{"compound": "BaSnO2F2", "space_group": "R3m", "method": "DFT-PBEsol", "remark": "doubtful: it includes the strain energy of another functional's geometry", "formation energy per atom [eV/atom]": -2.42}